Calculated properties

r2SCAN on HSE06 geometries run on α-germanium, N_{Ge}–V_{Ge} pair, at the experimental lattice constants, 0 charge state, spin-1/2, near-Cs symmetry (remark: probably depends on the cell's size; sensitive to the k-mesh) finished: total spin population on the Ge atoms = 1.00 electrons, total spin population on the N atoms = 0.00 electrons
hybrid DFT (HSE06) run on monoclinic ZrO2 (P21/c), Ge on Zr's site next to N on O's site, charge 0, spin 1/2, on the O site with 3 Zr at a mean 2.09 Å, about C1 symmetry (remark: this charge is never the stable one) finished: total spin population on the Ge atoms = -0.01 electrons, total spin population on the N atoms = 0.90 electrons, total spin population on the O atoms = 0.12 electrons, total spin population on the Zr atoms = -0.01 electrons
hybrid DFT (HSE06) run on tetragonal germanium dioxide, point defect Tc_{Ge}, charge 0, spin 3/2, about D2h symmetry finished: total spin population on the Ge atoms = 0.05 electrons, total spin population on the O atoms = 0.57 electrons, total spin population on the Tc atoms = 2.38 electrons